At the r²SCAN+rVV10 level, tris(tert-butoxy)(hydroxy)silane adsorbed on a full inhibitor layer of butanethiol (bound by BuSH → C4H9S* + ½ H2; 6.1 per nm²) on clean (111) surface of copper (lateral cell area: 1.48 nm²) (remark: not checked against measurements) shows an adsorption energy of the intact molecule, negative when bound of -0.57 eV.
At the HSE06-D3(BJ)//r²SCAN+rVV10 level, H2 adsorbed on amorphous Si3N4 with 4.3 NH2 and 4.3 NH per nm², carrying the product of N-H* + Ru(acac)3 → N-Ru(acac)2* + Hacac (lateral cell area: 2.33 nm²) (remark: not checked against measurements; one patch of a glass that a learned potential made; the slab has a lower form) shows an adsorption energy of the intact molecule, negative when bound of -0.10 eV.
According to r²SCAN+rVV10, MoCl5 adsorbed on a full inhibitor layer of butanethiol (bound by BuSH → C4H9S* + H*; 4.4 per nm²), less one molecule per cell, on pristine NiSi(010) in the Pnma setting, where b is the smallest lattice parameter (lateral cell area: 1.13 nm²) (remark: not checked against measurements; includes a rearrangement of the surface; the reference layer relaxed to a lower form; the slab has a lower form) has an adsorption energy of the intact molecule, negative when bound of -2.11 eV.
At the ωB97M-V//r²SCAN+rVV10 level, Si2H6 adsorbed on amorphous HfO2 with 6.7 OH per nm² (1.19 nm² cell) (remark: not checked against measurements; one patch of a glass that a learned potential made) shows an adsorption energy of the intact molecule, negative when bound of -0.67 eV.
According to optB88-vdW//r²SCAN+rVV10, MoCl5 adsorbed on a full inhibitor layer of hexanethiol (bound by HexSH → C6H13S* + ½ H2; 5.9 per nm²), less one molecule per cell, on bare Mo(110) (1.54 nm² cell) (remark: not checked against measurements; it binds more strongly between the inhibitors; the adsorbed precursor is ionized, so this holds only at about one per cell; the reference layer relaxed to a lower form) has an adsorption energy of the intact molecule, negative when bound of -1.67 eV.
According to r²SCAN+rVV10, H2 adsorbed on AlN(0001), with NH2 on three in four of the top Al atoms and NH3 on the rest, carrying the product of N-H* + MoO2(acac)2 → N-MoO(OH)(acac)2* (lateral cell area: 1.00 nm²) (remark: not checked against measurements; the polar slab has an unscreened field; the precursor's own reaction is doubtful; the reference surface relaxed to a lower form) has an adsorption energy of the intact molecule, negative when bound of -0.13 eV.
According to rev-vdW-DF2//r²SCAN+rVV10, tricarbonyl(trimethylenemethane)ruthenium adsorbed on a full inhibitor layer of isopropanol (bound by iPrOH → C3H7O* + ½ H2; 5.0 per nm²) on clean TiN(100) (lateral cell area: 1.78 nm²) (remark: not checked against measurements; its electronic state is in doubt) has an adsorption energy of the intact molecule, negative when bound of -0.38 eV.
At the ωB97M-V//r²SCAN+rVV10 level, H2 adsorbed on amorphous SiO2 with 4.1 OH per nm², carrying the product of O-H* + Mo(MeCp)(CO)2(NO) → O-Mo(CO)2(NO)* + MeCpH (lateral cell area: 1.45 nm²) (remark: not checked against measurements; one patch of a glass that a learned potential made; the slab has a lower form) shows an adsorption energy of the intact molecule, negative when bound of -0.34 eV.
According to r²SCAN+rVV10, MoF6 adsorbed on a full inhibitor layer of (dimethylamino)trimethylsilane (bound by SiMe3(NMe2) → SiC5H14N* + ½ H2; 2.0 per nm²), less one molecule per cell, on clean (110) surface of tungsten (lateral cell area: 1.48 nm²) (remark: not checked against measurements) has an adsorption energy of the intact molecule, negative when bound of -4.11 eV.
At the rev-vdW-DF2//r²SCAN+rVV10 level, bis(ethylcyclopentadienyl)ruthenium adsorbed on a full inhibitor layer of butanethiol (bound by BuSH + OH* → C4H9S* + H2O; 5.8 per nm²), less one molecule per cell, on hexagonal La2O3(0001) surface with a hydroxyl density of 10.0 OH/nm² (lateral cell area: 1.20 nm²) (remark: not checked against measurements; the slab has a lower form; the surface has many forms, and lower ones may exist) shows an adsorption energy of the intact molecule, negative when bound of -0.73 eV.
At the rev-vdW-DF2//r²SCAN+rVV10 level, tetrakis(dimethylamido)hafnium adsorbed on a full inhibitor layer of pyridine (bound by pyridine → C5H4N* + ½ H2; 4.2 per nm²) on bare Pt(111) (1.67 nm² cell) (remark: not checked against measurements) shows an adsorption energy of the intact molecule, negative when bound of -0.58 eV.
At the optB88-vdW//r²SCAN+rVV10 level, tricarbonyl(2,3-dimethylbutadiene)ruthenium adsorbed on H–Si(110) (every top-layer Si singly H-terminated) (lateral cell area: 1.25 nm²) (remark: not checked against measurements) shows an adsorption energy of the intact molecule, negative when bound of -0.63 eV.
According to optB88-vdW//r²SCAN+rVV10, H2 adsorbed on non-crystalline TiO2 with 4.1 OH nm⁻², on which O-H* + MoO2Br2 → O-MoO2Br* + HBr has taken place (lateral cell area: 1.46 nm²) (remark: not checked against measurements; one patch of a glass that a learned potential made; the precursor's own reaction is doubtful) has an adsorption energy of the intact molecule, negative when bound of -0.12 eV.
According to rev-vdW-DF2//r²SCAN+rVV10, bis(ethylcyclopentadienyl)ruthenium adsorbed on a full inhibitor layer of butyl(dimethylamino)dimethylsilane (bound by SiMe2(nBu)(NMe2) → SiC8H20N* + ½ H2; 1.9 per nm²), less one molecule per cell, on clean (0001) surface of ruthenium (lateral cell area: 1.57 nm²) (remark: not checked against measurements; the inhibitors move aside, over an unknown barrier) has an adsorption energy of the intact molecule, negative when bound of -0.64 eV.
According to optB88-vdW//r²SCAN+rVV10, tetrakis(tert-butoxo)hafnium adsorbed on 4H-SiC(0001), with one OH on each top Si atom (1.80 nm² cell) (remark: not checked against measurements; on the hexagonally stacked one of this polytype's two terraces) has an adsorption energy of the intact molecule, negative when bound of -1.11 eV.
According to optB88-vdW//r²SCAN+rVV10, tetrakis(dimethylamido)hafnium adsorbed on a full inhibitor layer of butanethiol (bound by BuSH → C4H9S* + H*; 2.5 per nm²), less one molecule per cell, on bare TiC(100) (1.21 nm² cell) (remark: not checked against measurements; crowded by its periodic images) has an adsorption energy of the intact molecule, negative when bound of -2.02 eV.